Calculated properties

ortho-II Ba4Cu6O13Y2; DFT (r2SCAN); O 2p orbital occupancy per atom: 5.2; band center ε_2p − EF of occupied O states: -2.92 eV
UCo [I213]; DFT (r2SCAN); Fermi-level density of states: 0.84 per eV per atom